compound	symmetry	method	enthalpy of formation [eV per atom]
SrMg2N2	P-3m1	r2SCAN meta-GGA	-0.9
YCa₂As₂	R-3m	r2SCAN meta-GGA	-1.3